## calcium manganese nickel phosphide CaMnNiP₂ (I4̄m2)
PBEsol+SOC results
DOS within ~0.2 eV of EF: 0.622 states/eV per atom

## titanium tantalum oxide TiTaO₄, slab cut parallel to the (010) plane, about 11 Å thick (on the ordered crystal's own axes), with Se for the outermost O
HSE06 results
valence band maximum below the vacuum level: 5.85 eV

## Pt-Ni-Cu-Al compound Pt₃Ni₂CuAl₉ (P3m1), Au at the Pt position (site 1 of 3), 1 in 9
r²SCAN results
a: 4.141 Å
lattice parameter c: 15.17 Å
average nearest-neighbor distance at the 11-coordinate dopant site: 2.687 Å
lattice volume change on a per-atom basis: 0.405 %

## SnSb₃Te₆ (Cm), freestanding sheet, 2 layers
HISS results
calculated band gap: 0.00 eV

## scandium nickel silicide ScNiSi₃ (Cmmm), neutral Sc self-interstitial, 50-atom cell, from the pure elements
GGA-PBEsol results
formation energy: 1.16 eV

## In₆Ga₂As₄SbP₃ (Fmm2)
MACE-MPA-0 (machine-learned potential) results
GH: 25.23 GPa
E_Hill: 66.05 GPa
highest Γ-point phonon frequency of the simulation cell: 318.6 cm⁻¹
excess enthalpy over a mechanical mixture of Pmm2 In₃GaAs₂Sb₂ and Pmm2 In₃GaAs₂P₂: 1.958 meV per atom
Poisson's ratio (Voigt–Reuss–Hill average): 0.309
hardness (Vickers, empirical estimate): 3.809 GPa

## Co-Ni-Al compound Co₂Ni₃Al₃ (Amm2)
r²SCAN results
DOS within ~0.4 eV of EF: 0.484 states/eV per atom
degree of spin polarisation around EF: -15.31 %
maximum local spin moment: 1.659 μB

## lithium calcium magnesium chloride Li₂CaMgCl₆ (R3), Sc at the Ca position, 1 in 4
SevenNet-0 (machine-learned potential) results
substitution energy: 0.59 eV

## ullmannite-type IrBiSe, (001) face, 12.6 Å film
r²SCAN results
calculated band gap: 0.33 eV

## vanadium gold carbide V₄AuC₃ (P6₃/mmc), Ga at the Au position, 25% Ga
v2-sregTM results
DOS within ~0.4 eV of EF: 0.530 states/eV per atom

## gold copper gallium oxide AuCuGa₂O₄ (P6̄m2)
GGA-PBEsol results
remark: doubtful: the gap is so narrow that the bands may be inverted
directional harmonic mean hole mass ⟨1/mh*⟩⁻¹: 0.408 mₑ

## Ca-Y-Au compound CaY₂Au₃ (P4/mmm), Pt at the Au position (14-fold site), 1 in 12
LDA results
remark: doubtful: it includes the strain energy of another functional's geometry
substitution energy: -0.52 eV

## Mo3TeSSe4 (Cm)
GFN1-xTB (tight binding) results
remark: doubtful: it relaxed to a cell whose proportions differ from the given one's by over 8%
cell volume per atom: 19.7 Å³/atom

## Ta-W-Mo compound Ta₄WMo (P4/mmm), (110) face, 6.8 Å film
HSE12s+SOC results
work function: 4.83 eV

## rubidium lithium zinc oxide RbLiZnO₂ (I4̄m2), (100) face, 5.2 Å film
r2SCAN+D3(BJ) results
EA: 2.19 eV

## Ba2MnO4 (I4/mmm), (001) surface, 13.1 Å film
vdW-DF-cx results
remark: not the ground state
work function: 2.04 eV

## Ni-Cu-Zn compound NiCu₂Zn₃ (P4/mmm)
LDA results
DOS within ~0.4 eV of EF: 0.321 states/eV per atom

## barium calcium cadmium arsenide BaCaCdAs₂ (Cmc2₁), (100) face, 4.4 Å film
r²SCAN results
calculated band gap: 1.03 eV

## Zr-Ru compound Zr₅Ru (C2/m), (100) face, 5.1 Å film
PET-OMat-S (machine-learned potential) results
γ_surf: 1.35 J/m²

## lithium cerium nitride Li₂CeN₂ (P3̄m1), (101̄1) face, 10.7 Å film
r²SCAN results
average nearest-neighbor distance: 2.116 Å
film thickness t from the outermost nuclear positions: 9.322 Å
smallest interatomic separation: 2.050 Å

## Ba3Ti2SnO9 (P-3m1), neutral Ba vacancy (site 2 of 2), 30-atom cell
r²SCAN results
average nearest-neighbor outward relaxation at the defect site: 0.016 Å
maximum host-atom displacement: 0.092 Å

## yttrium iridium gold silicide Y₂Ir₃AuSi₄ (C222)
GGA-PBEsol results
DOS within ~0.4 eV of EF: 0.524 states/eV per atom

## La₅NS₄ (R3̄m)
HSE06 results
remark: doubtful: it includes the strain energy of another functional's geometry
ΔEf: -2.15 eV per atom

## AlIn₂GaSe₂S₂ (Cm)
SCAN+rVV10 results
remark: doubtful
conduction-band effective mass: 0.35 mₑ